| Compound | Theory | Remark | Electron barrier [eV] |
|---|---|---|---|
| Cu/In2AsP(001) interface | r²SCAN with HSE06 band edges | this method failed a lab check: a barrier's change between two contacts on one III–V crystal; this method failed a lab check: a barrier's change between two nitrides or other such compounds on Si or Ge | 0.00 |